DFT results

NaLaRh₂O₆ (#31); r2SCAN; mass per unit volume: 6.63 g/cm³; energy relative to the most stable decomposition products: 67 meV per atom; cohesive energy (E_coh): 5.04 eV atom⁻¹; N(E_F): 0.36 per eV per atom
Hg₅S₄O₁₄ (#2); rev-vdW-DF2; mass per unit volume: 5.75 g/cm³; energy relative to the most stable decomposition products: 23 meV per atom
Re₈RuOs (#38); r2SCAN; mass per unit volume: 20.38 g/cm³; energy relative to the most stable decomposition products: 11 meV per atom; N(E_F): 0.77 per eV per atom
Pt₃Ga₂Sb (#63); r2SCAN+rVV10; mass per unit volume: 13.06 g/cm³; energy relative to the most stable decomposition products: 23 meV per atom; cohesive energy (E_coh): 5.09 eV atom⁻¹; N(E_F): 0.39 per eV per atom
Hf₄ReOsRh₂ (#123); r2SCAN; mass per unit volume: 15.73 g/cm³; energy relative to the most stable decomposition products: 26 meV per atom; cohesive energy (E_coh): 7.30 eV atom⁻¹; N(E_F): 0.53 per eV per atom
AcSb₂S (#63); r2SCAN+D4; mass per unit volume: 7.06 g/cm³; energy relative to the most stable decomposition products: 177 meV per atom; N(E_F): 0.29 per eV per atom
Cs₃Ag₂ (#12); PBEsol; mass per unit volume: 2.84 g/cm³; energy relative to the most stable decomposition products: 52 meV per atom; N(E_F): 0.76 per eV per atom
Ti4SiN3 (R-3m); r2SCAN; mass per unit volume: 4.99 g/cm³; energy relative to the most stable decomposition products: 31 meV per atom; cohesive energy (E_coh): 6.35 eV atom⁻¹; N(E_F): 0.41 per eV per atom
BeV2O4 (I41/a); r2SCAN+U; mass per unit volume: 4.58 g/cm³; energy relative to the most stable decomposition products: 64 meV per atom
Mg₂ZnSe₆ (#14); r2SCAN+rVV10; mass per unit volume: 4.96 g/cm³; energy relative to the most stable decomposition products: 57 meV per atom; cohesive energy (E_coh): 3.19 eV atom⁻¹
BiAuO₂ (#62); r2SCAN; mass per unit volume: 10.73 g/cm³; energy relative to the most stable decomposition products: 62 meV per atom; cohesive energy (E_coh): 3.62 eV atom⁻¹
TiZnGe (P4/nmm); r2SCAN; mass per unit volume: 6.66 g/cm³; energy relative to the most stable decomposition products: 73 meV per atom; cohesive energy (E_coh): 3.71 eV atom⁻¹; N(E_F): 0.43 per eV per atom
fluorite-type platinum dialuminide; r2SCAN; mass per unit volume: 8.04 g/cm³; cohesive energy (E_coh): 5.25 eV atom⁻¹; N(E_F): 0.38 per eV per atom; vs expt.: density = 7.963 g/cm³ (X-ray)
Cr3Rh2O12 (Pbcn); r2SCAN+U; mass per unit volume: 4.49 g/cm³; energy relative to the most stable decomposition products: 45 meV per atom
PdSi₃P₄ (#121); r2SCAN+rVV10; mass per unit volume: 3.60 g/cm³; energy relative to the most stable decomposition products: 34 meV per atom; cohesive energy (E_coh): 4.39 eV atom⁻¹
MgAu₂GeTe₄ (#121); r2SCAN; mass per unit volume: 6.62 g/cm³; cohesive energy (E_coh): 2.94 eV atom⁻¹; N(E_F): 0.015 per eV per atom
La₃O₃(BO₃) (#147); r2SCAN; mass per unit volume: 5.45 g/cm³; energy relative to the most stable decomposition products: 204 meV per atom; cohesive energy (E_coh): 6.82 eV atom⁻¹
SrZrO3 (Pnma); r2SCAN; mass per unit volume: 5.43 g/cm³; energy relative to the most stable decomposition products: -38 meV per atom; cohesive energy (E_coh): 6.79 eV atom⁻¹; vs expt.: density = 5.48 g/cm³
MgSb₂Se₄ (#166); r2SCAN; mass per unit volume: 5.26 g/cm³; energy relative to the most stable decomposition products: 41 meV per atom; cohesive energy (E_coh): 3.01 eV atom⁻¹
InBi₂ (#164); LDA; mass per unit volume: 9.76 g/cm³; energy relative to the most stable decomposition products: 46 meV per atom; N(E_F): 0.50 per eV per atom
Zr5O2N (C2/c); r2SCAN; mass per unit volume: 6.94 g/cm³; energy relative to the most stable decomposition products: 51 meV per atom; cohesive energy (E_coh): 6.80 eV atom⁻¹; N(E_F): 0.43 per eV per atom
PbZr₂O₂ (#139); r2SCAN; mass per unit volume: 8.59 g/cm³; energy relative to the most stable decomposition products: 106 meV per atom; cohesive energy (E_coh): 6.24 eV atom⁻¹; N(E_F): 0.48 per eV per atom
Bi2FeCrO6 (Pc); r2SCAN+U; mass per unit volume: 8.53 g/cm³
CsTaS₃ (#194); r2SCAN+rVV10; mass per unit volume: 5.04 g/cm³; energy relative to the most stable decomposition products: 35 meV per atom; cohesive energy (E_coh): 5.01 eV atom⁻¹; N(E_F): 0.24 per eV per atom
CuAsTeSe (#11); r2SCAN+rVV10; mass per unit volume: 5.75 g/cm³; cohesive energy (E_coh): 3.15 eV atom⁻¹; N(E_F): 0.325 per eV per atom
Ti₃GeO (#63); r2SCAN; mass per unit volume: 5.79 g/cm³; cohesive energy (E_coh): 5.70 eV atom⁻¹; N(E_F): 0.462 per eV per atom
CoSn₃F₃ (#204); r2SCAN+rVV10; mass per unit volume: 6.70 g/cm³; energy relative to the most stable decomposition products: -3 meV per atom; cohesive energy (E_coh): 4.12 eV atom⁻¹
Sr₄Ta₃VO₁₂ (#88); r2SCAN; mass per unit volume: 7.35 g/cm³; energy relative to the most stable decomposition products: 18 meV per atom; cohesive energy (E_coh): 6.69 eV atom⁻¹
PbSn₂O₆ (#136); r2SCAN; mass per unit volume: 7.85 g/cm³; energy relative to the most stable decomposition products: 9 meV per atom; cohesive energy (E_coh): 4.49 eV atom⁻¹
GeSeS (#14); r2SCAN; mass per unit volume: 3.51 g/cm³; energy relative to the most stable decomposition products: -6 meV per atom; vs expt.: GeSeS (β): density = 3.6 g/cm³ (phase obtained by shock compression)
Nb2V2C3 (C2/m); r2SCAN; mass per unit volume: 6.73 g/cm³; energy relative to the most stable decomposition products: 3 meV per atom; cohesive energy (E_coh): 7.08 eV atom⁻¹; N(E_F): 0.50 per eV per atom
Ti₄B₂N₃ (#164); r2SCAN; mass per unit volume: 5.13 g/cm³; energy relative to the most stable decomposition products: 36 meV per atom; cohesive energy (E_coh): 6.69 eV atom⁻¹; N(E_F): 0.37 per eV per atom